DFT results

## [Sb(C4H4O6)(OH)4]− in water, octahedral, singlet, ligand bound by 1 alcohol O and 1 carboxyl O, protonated at alcohol O and carboxyl O; ligand, in any protonation state: L-tartrate
B3LYP-D4/C-PCM with 12 explicit outer waters results
mean bond length from Sb to the ligand's alcohol O: 2.012 Å
mean bond length from Sb to the ligand's carboxyl O: 2.144 Å
mean bond length from Sb to hydroxide: 1.997 Å
number of hydrogen bonds donated to the outer waters: 5
number of hydrogen bonds accepted from the outer waters: 8